{"formula": "rhombohedral ZnInGaO₄", "sg": "R3m, No. 160", "case": "V_O, 1×10^20 uncharged defects per cm³ at O positions with 1 Ga and 3 In in the first shell, ordered lattice, mean over all directions", "xc": "PBEsol (partly with r²SCAN force constants) + T-matrix and Boltzmann transport", "remark": "the same calculation in r2SCAN missed its lab check; the real, disordered material conducts heat much less well; a lower structure may have been missed; this charge state may not be the stable one", "κ_lat at room temperature with boundary scattering (L = 20 nm) [W/m-K]": 4.52, "κ_lat at room temperature with boundary scattering (L = 100 nm) [W/m-K]": 6.97, "κ_lat at room temperature with boundary scattering (L = 1000 nm) [W/m-K]": 10.9}
{"formula": "α-Al₂O₃", "case": "substitutional K on the Al site (K_{Al}), orientationally averaged, 1×10²⁰ cm⁻³ defects in the -2 charge state, K displaced from the lattice site on relaxation, without phonon–carrier scattering", "xc": "HSE06 (partly with r²SCAN force constants) + T-matrix and Boltzmann transport", "remark": "the same calculation in r2SCAN missed its lab check on dopants that give free carriers; the defect's scattering is probably a little low", "κ_lat at room temperature with boundary scattering (L = 20 nm) [W/m-K]": 10.2, "κ_lat at room temperature with boundary scattering (L = 100 nm) [W/m-K]": 15.9, "κ_lat at room temperature with boundary scattering (L = 1000 nm) [W/m-K]": 23.3}
{"formula": "monoclinic Ga₂O₃", "case": "substitutional Be on the Ga site (Be_{Ga}), orientational average, q = -1 defects at 1x10^20 cm^-3 on fourfold (tetrahedral) Ga sites, ignoring scattering from mobile carriers", "xc": "PBEsol (partly with r²SCAN force constants) + T-matrix and Boltzmann transport", "remark": "the same calculation in r2SCAN missed its lab check on dopants that give free carriers; the defect's scattering is probably a little low; the change in the bonds probably reaches beyond the atoms calculated", "κ_lat at room temperature with boundary scattering (L = 20 nm) [W/m-K]": 5.34, "κ_lat at room temperature with boundary scattering (L = 100 nm) [W/m-K]": 8.62, "κ_lat at room temperature with boundary scattering (L = 1000 nm) [W/m-K]": 13.0}
{"formula": "cubic diamond (C)", "case": "Sb on a lattice site (Sb_{C}), defects of charge +1 at 1 × 10²⁰ cm⁻³, no scattering by free electrons or holes", "xc": "HSE06 (partly with r²SCAN force constants) + T-matrix and Boltzmann transport", "remark": "the same calculation in r2SCAN missed its lab check on dopants that give free carriers; from a small supercell, whose images affect the defect strongly", "κ_lat at room temperature with boundary scattering (L = 20 nm) [W/m-K]": 63.3, "κ_lat at room temperature with boundary scattering (L = 100 nm) [W/m-K]": 169, "κ_lat at room temperature with boundary scattering (L = 1000 nm) [W/m-K]": 304}
{"formula": "3C-SiC", "sg": "F-43m, No. 216", "case": "substitutional Cl on the C site (Cl_{C}), defects of charge +3 at 1 × 10²⁰ cm⁻³, no scattering by free electrons or holes", "xc": "HSE06 (partly with r²SCAN force constants) + T-matrix and Boltzmann transport", "remark": "the same calculation in r2SCAN missed its lab check on dopants that give free carriers; may not be converged in the phonon mesh; from a small supercell, whose images affect the defect strongly", "lattice thermal conductivity at room temperature with defect scattering from the mass difference only [W/m-K]": 388}
{"formula": "InP", "case": "substitutional Co on the In site (Co_{In}), charge state -1, 3 unpaired electrons, free-carrier scattering neglected, defect concentration 1 × 10²⁰ cm⁻³", "xc": "PBEsol (partly with r²SCAN force constants) + T-matrix and Boltzmann transport", "remark": "the same calculation in r2SCAN missed its lab check on dopants that give free carriers; the defect's scattering is probably a little low; leaves out scattering by the defect's spin or reorientation", "lattice thermal conductivity at room temperature with defect scattering from force-constant changes only [W/m-K]": 33.3}
{"formula": "InAs", "case": "substitutional Cl on the As site (Cl_{As}), defects of charge +2 at 1 × 10²⁰ cm⁻³, no scattering by free electrons or holes", "xc": "r²SCAN + T-matrix and Boltzmann transport", "remark": "this method missed its lab check on dopants that give free carriers; the defect's scattering is probably a little low; the host's gap nearly or wholly closes in this functional", "lattice thermal conductivity at room temperature with defect scattering from force-constant changes only [W/m-K]": 10.7}
{"formula": "zinc blende GeSi", "sg": "F-43m, No. 216", "case": "substitutional In on the Ge site (In_{Ge}), ordered cell, defect charge -1, defect density 1e20 cm⁻³, scattering by free carriers not included", "xc": "HSE06 (partly with r²SCAN force constants) + T-matrix and Boltzmann transport", "remark": "the same calculation in r2SCAN missed its lab check on dopants that give free carriers; the real, disordered material conducts heat much less well", "κ_lat at room temperature with boundary scattering (L = 20 nm) [W/m-K]": 8.38, "κ_lat at room temperature with boundary scattering (L = 100 nm) [W/m-K]": 17.9, "κ_lat at room temperature with boundary scattering (L = 1000 nm) [W/m-K]": 34.4}
{"formula": "zinc-blende BP", "sg": "F-43m", "case": "interstitial Ni, neutral, 1e20 defects/cm³", "xc": "PBEsol (partly with r²SCAN force constants) + T-matrix and Boltzmann transport", "remark": "the same calculation in r2SCAN missed its lab check", "κ_lat at room temperature with boundary scattering (L = 20 nm) [W/m-K]": 30.1, "κ_lat at room temperature with boundary scattering (L = 100 nm) [W/m-K]": 77.5, "κ_lat at room temperature with boundary scattering (L = 1000 nm) [W/m-K]": 140}
{"formula": "beta-Si₃N₄", "sg": "P6₃/m, No. 176", "case": "substitutional P on the Si site (P_{Si}), defects of charge +1 at 1 × 10²⁰ cm⁻³, no scattering by free electrons or holes", "xc": "HSE06 (partly with r²SCAN force constants) + T-matrix and Boltzmann transport", "remark": "the same calculation in r2SCAN missed its lab check on dopants that give free carriers; the defect's scattering is probably a little low; this method makes the pure crystal's conductivity far too high", "κ_lat perpendicular to c at room temperature [W/m-K]": 131, "κ_ph(300 K) along c [W/m-K]": 298}
{"formula": "cubic BN", "sg": "F-43m, No. 216", "case": "substitutional W on the B site (W_{B}), charge 0, 1 unpaired e⁻, defect conc. 1E20/cm³", "xc": "HSE06 (partly with r²SCAN force constants) + T-matrix and Boltzmann transport", "remark": "the same calculation in r2SCAN missed its lab check; leaves out scattering by the defect's spin or reorientation; from a small supercell, whose images affect the defect strongly; the force constants are rough", "lattice thermal conductivity at room temperature with defect scattering from the mass difference only [W/m-K]": 333, "lattice thermal conductivity at room temperature with defect scattering from force-constant changes only [W/m-K]": 329}
{"formula": "wurtzite BeO", "case": "H in an interstitial position (Hᵢ), defects of charge +1 at 1 × 10²⁰ cm⁻³, no scattering by free electrons or holes", "xc": "r²SCAN + T-matrix and Boltzmann transport", "remark": "this method missed its lab check on dopants that give free carriers; the defect's scattering is probably a little low; rough, as an atom is too loosely held to be harmonic", "κ_lat perpendicular to c at room temperature [W/m-K]": 170, "κ_ph(300 K) along c [W/m-K]": 156}
{"formula": "MgO", "case": "substitutional Au on the Mg site (Au_{Mg}), charge state +1, 2 unpaired electrons, free-carrier scattering neglected, defect concentration 1 × 10²⁰ cm⁻³", "xc": "r²SCAN + T-matrix and Boltzmann transport", "remark": "this method missed its lab check on dopants that give free carriers; the defect's scattering is probably a little low; leaves out scattering by the defect's spin or reorientation", "lattice thermal conductivity at room temperature with defect scattering from force-constant changes only [W/m-K]": 48.2}
{"formula": "Si", "case": "S on a lattice site (S_{Si}), net charge +1, 1 unpaired e⁻, 1E20 defects/cc, free-carrier scattering omitted", "xc": "r²SCAN + T-matrix and Boltzmann transport", "remark": "this method missed its lab check on dopants that give free carriers; leaves out scattering by the defect's spin or reorientation", "lattice thermal conductivity at room temperature with defect scattering from the mass difference only [W/m-K]": 163, "lattice thermal conductivity at room temperature with defect scattering from force-constant changes only [W/m-K]": 61.2}
{"formula": "GaN", "case": "substitutional B on the Ga site (B_{Ga}), uncharged defects at 1E20/cm3, mean over crystal directions", "xc": "PBEsol (partly with r²SCAN force constants) + T-matrix and Boltzmann transport", "remark": "the same calculation in r2SCAN missed its lab check; from a small supercell, whose images affect the defect strongly", "lattice thermal conductivity at room temperature with defect scattering from the mass difference only [W/m-K]": 156, "lattice thermal conductivity at room temperature with defect scattering from force-constant changes only [W/m-K]": 166}
{"formula": "Ge", "case": "Pd on a lattice site (Pd_{Ge}), uncharged", "xc": "PBEsol (partly with r²SCAN force constants) + T-matrix and Boltzmann transport", "remark": "the same calculation in r2SCAN missed its lab check; the change in the bonds probably reaches beyond the atoms calculated; rough, as its electronic state depends on the k-points; the host's gap nearly or wholly closes in this functional; rough, as an atom is too loosely held to be harmonic; the force constants are rough", "lattice contribution to the thermal conductivity at room temperature with 1 × 10¹⁷ defects per cm³ [W/m-K]": 47.9, "300 K lattice thermal conductivity at a defect density of 1E18 cm-3 [W/m-K]": 42.0, "lattice heat conductivity for 1 × 10¹⁹ defects per cubic centimeter at room temperature [W/m-K]": 31.3, "lattice heat conductivity for 1 × 10²⁰ defects per cubic centimetre at room temperature [W/m-K]": 14.7, "lattice thermal conductivity at room temperature for a defect concentration of 1 × 10²¹ cm⁻³ [W/m-K]": 3.80}
{"formula": "AlN", "case": "substitutional Li on the Al site (Li_{Al}), q = -2, without phonon-carrier scattering, orientational average", "xc": "PBEsol (partly with r²SCAN force constants) + T-matrix and Boltzmann transport", "remark": "the same calculation in r2SCAN missed its lab check on dopants that give free carriers; the defect's scattering is probably a little low", "lattice contribution to the thermal conductivity at room temperature with 1 × 10¹⁷ defects per cm³ [W/m-K]": 312, "300 K lattice thermal conductivity at a defect density of 1E18 cm-3 [W/m-K]": 310, "lattice heat conductivity for 1 × 10¹⁹ defects per cubic centimeter at room temperature [W/m-K]": 292, "lattice heat conductivity for 1 × 10²⁰ defects per cubic centimetre at room temperature [W/m-K]": 200, "lattice thermal conductivity at room temperature for a defect concentration of 1 × 10²¹ cm⁻³ [W/m-K]": 76.6}
{"formula": "monoclinic HfO₂", "case": "substitutional P on the O site (P_{O}), P relaxed away from the three-coordinate oxygen site, resembling a vacancy–interstitial complex, +5 charge state, 1×10²⁰ defects per cm³, electron–phonon scattering not included, orientationally averaged", "xc": "HSE06 (partly with r²SCAN force constants) + T-matrix and Boltzmann transport", "remark": "the same calculation in r2SCAN missed its lab check on dopants that give free carriers; the defect's scattering is probably a little low; the host's anharmonic force constants fit less well than usual", "κ_lat at room temperature with boundary scattering (L = 20 nm) [W/m-K]": 4.03, "κ_lat at room temperature with boundary scattering (L = 100 nm) [W/m-K]": 5.68, "κ_lat at room temperature with boundary scattering (L = 1000 nm) [W/m-K]": 7.74}
{"formula": "AlAs", "case": "substitutional H on the As site (H_{As}), charge state +2, off-center H, free-carrier scattering neglected, defect concentration 1×10²⁰ cm⁻³", "xc": "PBEsol (partly with r²SCAN force constants) + T-matrix and Boltzmann transport", "remark": "the same calculation in r2SCAN missed its lab check on dopants that give free carriers; the defect's scattering is probably a little low", "κ_lat at room temperature with boundary scattering (L = 20 nm) [W/m-K]": 4.96, "κ_lat at room temperature with boundary scattering (L = 100 nm) [W/m-K]": 8.42, "κ_lat at room temperature with boundary scattering (L = 1000 nm) [W/m-K]": 13.2}
{"formula": "bixbyite In2O3", "sg": "Ia-3", "case": "S on O's site, neutral", "xc": "PBEsol (partly with r²SCAN force constants) + T-matrix and Boltzmann transport", "remark": "the same calculation in r2SCAN missed its lab check", "lattice contribution to the thermal conductivity at room temperature with 1 × 10¹⁷ defects per cm³ [W/m-K]": 12.8, "300 K lattice thermal conductivity at a defect density of 1E18 cm-3 [W/m-K]": 12.8, "lattice heat conductivity for 1 × 10¹⁹ defects per cubic centimeter at room temperature [W/m-K]": 12.6, "lattice heat conductivity for 1 × 10²⁰ defects per cubic centimetre at room temperature [W/m-K]": 11.5, "lattice thermal conductivity at room temperature for a defect concentration of 1 × 10²¹ cm⁻³ [W/m-K]": 7.92}